Crystal & Case & Theory & Remark & Stacking energy ΔE$_{stack}$ relative to the AbBcA BaCcB registry [meV per unit cell] & Distance from the top atomic plane of the lower layer to the bottom atomic plane of the upper layer [Å] \\
\hline
bilayer of α-In2Se3-type Al2Se3 (fourfold side up) on α-In2Se3-type Al2Se3 (fourfold side down) midway between AbBcA BaCcB and AbBcA CbAaC stacking & sites lettered from the bottom, anions in capitals & optB86b-vdW & not checked against measurements; sensitive to the choice of valence shells & 15.29 & 3.345 \\